Computed values

zinc-blende GaAs (space group F-43m), Hf on Ga's site, charge 0, spin 1/2, about D2 symmetry by DD-PBE0 on HSE06 geometries => integrated spin density summed over all As sites 0.23 electrons, integrated spin density summed over all Ga sites 0.20 electrons, integrated spin density summed over all Hf sites 0.58 electrons